Calculated properties

At the rev-vdW-DF2 level, cyclo[C(CCH)CCHCHCHCH] adsorbed on Mo(110) precovered with 10.7 O per nm² (1.12 nm² cell) (remark: this method missed its lab check on clean surfaces; the layer rearranges into a higher form than its reference, and a lower one may exist; the layer has a lower arrangement that the search missed) shows a ΔE_form (ref. CH4(g) and H2(g)) of 8.07 eV and an adsorption energy difference from the bare surface (positive if weaker) of 1.84 eV. At the RPBE//rev-vdW-DF2 level, CH3C(C)CHC(C)C adsorbed on the Ru(0001) surface (remark: the same calculation in rev-vdW-DF2 missed its lab check) shows a ΔE_form (ref. CH4(g) and H2(g)) of 9.22 eV. According to r2SCAN+rVV10//rev-vdW-DF2, atomic H adsorbed on Rh(111) precovered with 7.6 H per nm² (1.57 nm² cell) (remark: the same calculation in rev-vdW-DF2 missed its lab check on clean surfaces; the slab's lower magnetic state isn't used) has a formation energy referenced to gas-phase H2 of -0.62 eV. According to HSE06 hybrid DFT, an O vacancy in amorphous InGaZnO4 of low density (5.53 g/cm³) (mean over 3 sites with 2 In + 1 Ga + 1 Zn around the O site, Fermi level at the conduction band minimum, against ½O2) (remark: a learned potential made the glass; not checked against measurements) has a ΔEf (charge +2) of 3.62 eV.